Calculated properties

## α-quartz silicon dioxide (P3$_2$21), (0001) in-plane biaxial strain of -1%
PBE+D4 results
remark: doubtful: the differences between the cells may be largely numerical noise or rounding
electron effective mass: 0.49 m_e
lab value: SiO2 (amorphous): electron mass = 0.5 m_e (film, tunnelling effective mass, thermally grown thin oxide, Fowler-Nordheim tunnelling)

## rhombohedral Al$_5$P$_3$Sb$_2$ (R3m)
DFT (PBEsol) results
remark: doubtful: the gap is so narrow that the bands may be inverted
electron effective mass: 0.34 m_e

## InGaAlAs3 (Imm2)
DFT (PBE) results
remark: doubtful: the gap is so narrow that the bands may be inverted
electron effective mass: 0.02 m_e

## Ba2YTaF12 (C222), +2% uniaxial strain along [010], other dimensions held
AM05 results
remark: doubtful
electron effective mass: 7.41 m_e

## monoclinic Sc$_2$GeHfO$_7$ (Cm)
DFT (PBE) results
electron effective mass: 1.64 m_e

## rhombohedral CaAl$_2$SnO$_6$ (calcium aluminum tin oxide) (R32)
DFT (r2SCAN) results
electron effective mass: 0.35 m_e

## rhombohedral In$_4$AlP$_5$ (indium aluminum phosphide) (R3m), (10$\bar{1}$0) in-plane biaxial strain of -2.4%
DFT (PBE) results
electron effective mass: 0.08 m_e

## karrooite (MgTi2O5) (Cmcm), -1% biaxial strain in the (100) plane
DFT (PBEsol) results
remark: doubtful
electron effective mass: 1.76 m_e

## tetragonal BaLaAlO$_4$ (barium lanthanum aluminum oxide) (I4mm)
DFT (PBEsol) results
electron effective mass: 0.60 m_e

## Cd2SSe (P3m1)
DFT (PBEsol) results
electron effective mass: 0.07 m_e

## monoclinic GeSn$_2$N$_4$ (P2$_1$/m), uniaxially strained by -2% along [001]
DFT (PBEsol) results
electron effective mass: 0.13 m_e

## ScBiFe2O6 (R3)
DFT (PBE) results
remark: doubtful
electron effective mass: 4.22 m_e

## ScIn2GaN4 (Cm)
DFT (PBEsol) results
electron effective mass: 0.14 m_e

## rock-salt calcium sulphide (Fm$\bar{3}$m)
PBE+D3 results
electron effective mass: 0.41 m_e

## Ag3PS3 (R3c), on the lattice of Ag3AsS3
MS2 results
electron effective mass: 0.44 m_e

## monoclinic Pb$_8$S$_3$Se$_5$ (Pm), (001) in-plane biaxial strain of +1.6%
DFT (PBEsol) results
electron effective mass: 0.12 m_e

## orthorhombic CdSn$_2$ZnO$_4$ (cadmium tin zinc oxide) (Imm2)
DFT (LDA) results
electron effective mass: 0.31 m_e

## cubic K$_2$AuYCl$_6$ (potassium gold yttrium chloride) (Fm$\bar{3}$m)
DFT (PBE) results
remark: doubtful
electron effective mass: 0.41 m_e

## InAlGa2Se6 (Cm)
DFT (PBEsol) results
electron effective mass: 0.16 m_e

## hexagonal Sn$_3$Ge$_3$N$_8$ (P$\bar{6}$), uniaxially strained by +1% along [1$\bar{1}$00]
DFT (PBEsol) results
remark: doubtful: the differences between the cells may be largely numerical noise or rounding
electron effective mass: 0.16 m_e

## BiSb$_5$Se$_9$, isolated sheet, +2.4% in-plane uniaxial strain perpendicular to the shortest lattice vector
DFT (PBEsol) results
electron effective mass: 0.11 m_e

## quartz-type gallium orthophosphate, +2% (0001) biaxial strain, out-of-plane dimension fixed
DFT (PBE) results
electron effective mass: 0.52 m_e

## monoclinic Ge$_3$SiO$_8$ (P2/m), (100) in-plane biaxial strain of +2%
DFT (PBE) results
electron effective mass: 0.24 m_e

## monoclinic Ga$_2$Al$_3$P$_3$As$_2$ (Cm), (100) in-plane biaxial strain of -3%
PBE+D3 results
electron effective mass: 0.35 m_e

## orthorhombic Sn$_2$SSe (Pmn2$_1$)
rev-vdW-DF2 results
electron effective mass: 0.17 m_e

## Sn4SSeTe2 (Pm)
rev-vdW-DF2 results
electron effective mass: 0.21 m_e

## h-boron nitride
GFN1-xTB (tight binding) results
electron effective mass: 0.71 m_e

## monoclinic SnSi$_4$Ge$_5$ (Cm)
DFT (LDA) results
electron effective mass: 0.23 m_e

## Cu3TeS3Cl (R3m)
PW91 results
electron effective mass: 0.37 m_e

## monoclinic MgCd$_2$ZnTe$_4$ (magnesium cadmium zinc telluride) (Pm)
GLLB-SC results
electron effective mass: 0.12 m_e

## RbAsF6 (R-3)
DFT (LDA) results
electron effective mass: 0.96 m_e

## Hf2ZrTiO8 (C222), +4.5% biaxial strain in the (001) plane, other dimensions held
rev-vdW-DF2 results
remark: doubtful
electron effective mass: 1.06 m_e